Calculated properties

crystal; system; theory; result
intermediate complex in the ligand exchange RhCl(CO)₂ + SiH₂Cl₂ → RhH(CO)₂ + SiHCl₃ in the gas phase; singlet, whose only reacting bonds are the old Rh-Cl and the new Rh-H; ωB97X-D3(BJ); "ΔS(298 K, 1 bar) relative to separated reactants -174.9 J/(mol K); length of the extra rhodium-silicon bond connecting the two reaction partners 2.27 angstrom; Rh–Si Mayer BO (additional inter-reactant bond) 1.01; Hirshfeld charge of the first reactant fragment 0.11 e"
precursor complex for gas-phase conversion of HfI₄ and HOSiH₂OSiH₂OH into Hf(OSiH₂OSiH₂OH)I₃ and HI; "singlet; path: proton relay through the neighboring OH; second reactant: a molecular model of a pair of neighbouring silanols; surface modeled: silica"; ωB97X-D3(BJ); "ΔS(298 K, 1 bar) relative to separated reactants -206.2 J/(mol K); length of the extra hafnium-oxygen bond connecting the two reaction partners 2.32 angstrom; Hf–O Mayer BO (additional inter-reactant bond) 0.37; Hirshfeld charge of the first reactant fragment -0.26 e"
gas-phase HfF₄ + Al(C₂H₅)₃ ligand-exchange product complex before dissociation into Hf(C₂H₅)F₃ and Al(C₂H₅)₂F; singlet; ωB97X-D3(BJ); "ΔS(298 K, 1 bar) relative to separated reactants -168.4 J/(mol K); length of the extra fluorine-aluminum bond connecting the two reaction partners 1.82 angstrom; F–Al Mayer BO (additional inter-reactant bond) 0.58; Hirshfeld charge of the first reactant fragment -0.12 e"
reactant complex of the gas-phase ligand exchange Ir(acac)(cod) + BH3 → IrH(cod) + BH2OC(CH3)(CHC(CH3)(O)); "singlet; acac: acetylacetonate, cod: 1,5-cyclooctadiene"; ωB97X-D3(BJ); "ΔS(298 K, 1 bar) relative to separated reactants -152.5 J/(mol K); length of the extra carbon-boron bond connecting the two reaction partners 1.71 angstrom; C–B Mayer BO (additional inter-reactant bond) 0.71; Hirshfeld charge of the first reactant fragment 0.34 e"
the reactant complex of the gas-phase protolysis MoOCl4 + (CH3)3CNH2 → MoO((CH3)3CNH)Cl3 + HCl; singlet; ωB97X-D3(BJ); "ΔS(298 K, 1 bar) relative to separated reactants -178.1 J/(mol K); Hirshfeld charge of the first reactant fragment -0.12 e"
pre-reaction complex of the gas-phase ligand exchange AlF₃ + SiCl₄ → AlClF₂ + SiCl₃F; singlet; ωB97X-D3(BJ); "ΔS(298 K, 1 bar) relative to separated reactants -131.4 J/(mol K); Hirshfeld charge of the first reactant fragment -0.31 e"
product complex of the gas-phase silylation Cu(Me-amd) + Si2H6 → Cu(SiH3) + SiH3N(C(CH3)(NCH3))(CH3); "singlet; Me-amd: N,N'-dimethylacetamidinate"; ωB97X-D3(BJ); "ΔS(298 K, 1 bar) relative to separated reactants -165.3 J/(mol K); length of the extra copper-silicon bond connecting the two reaction partners 2.70 angstrom; Cu–Si Mayer BO (additional inter-reactant bond) 0.14; Hirshfeld charge of the first reactant fragment 0.26 e"
reactant complex of the gas-phase abstraction Ru(PhEt)(chd) + OH → Ru(cyclo[C(CH2CH2)CHCHCHCHCH])(chd) + H2O; "doublet; PhEt: ethylbenzene, chd: 1,3-cyclohexadiene"; ωB97X-D3(BJ); "ΔS(298 K, 1 bar) relative to separated reactants -116.5 J/(mol K); length of the extra ruthenium-oxygen bond connecting the two reaction partners 1.95 angstrom; Ru–O Mayer BO (additional inter-reactant bond) 0.83; Hirshfeld charge of the first reactant fragment 0.31 e; net spin population on the first reactant fragment 0.96"
WF₆···(CH₃)₂NNH₂ reactant complex on the gas-phase protonolysis pathway to W(CH₃N(CH₃)NH)F₅ + HF; singlet; ωB97X-D3(BJ); "ΔS(298 K, 1 bar) relative to separated reactants -177.8 J/(mol K); Hirshfeld charge of the first reactant fragment -0.25 e"
product complex of the gas-phase oxygen transfer Ru(PhEt) + N2O → RuO(PhEt) + N2; "triplet; PhEt: ethylbenzene"; ωB97X-D3(BJ) (ωB97X-V for some structures); ΔS(298 K, 1 bar) relative to separated reactants -131.5 J/(mol K)
intermediate of the gas-phase ligand exchange Rh(acac)(cod) + Al(CH3)3 → Rh(CH3)(cod) + Al(acac)(CH3)2; "singlet, with both the old and the new bonds; acac: acetylacetonate, cod: 1,5-cyclooctadiene"; ωB97X-D3(BJ); "ΔS(298 K, 1 bar) relative to separated reactants -198.1 J/(mol K); length of the extra rhodium-aluminum bond connecting the two reaction partners 2.64 angstrom; Rh–Al Mayer BO (additional inter-reactant bond) 0.25; Hirshfeld charge of the first reactant fragment 0.20 e"
the product complex of the gas-phase ligand exchange HfCl4 + Al(C2H5)3 → Hf(C2H5)Cl3 + Al(C2H5)2Cl; singlet; ωB97X-D3(BJ); "ΔS(298 K, 1 bar) relative to separated reactants -168.0 J/(mol K); length of the extra chlorine-aluminum bond connecting the two reaction partners 2.30 angstrom; Cl–Al Mayer BO (additional inter-reactant bond) 0.61; Hirshfeld charge of the first reactant fragment 0.04 e"